Calculated properties

1. an O vacancy holding two H in amorphous InGaZnO4 of low density (5.53 g/cm³), mean over sites: HISS + transition-state theory with r2SCAN prefactors (remark: a learned potential made the glass; not checked against measurements) log10(rate/s⁻¹) at T = 100 °C, metal-bound H hopping to another metal by the lowest-barrier path, charge 0 1.3, log10(rate/s⁻¹) at T = 250 °C, metal-bound H hopping to another metal by the lowest-barrier path, charge 0 4.6, log10(rate/s⁻¹) at T = 400 °C, metal-bound H hopping to another metal by the lowest-barrier path, charge 0 6.5